First-principles data

MS0 run on BaSeWO6 (P3) finished: E_f = -2.1 eV atom⁻¹